{"formula": "LuNiIn2", "sg": "Cmcm", "xc": "r²SCAN", "bulk elastic modulus [GPa]": 94}
{"formula": "Ag2MgSnS4", "sg": "I-4", "xc": "r2SCAN+rVV10", "net spin moment [μB per atom]": 0.0}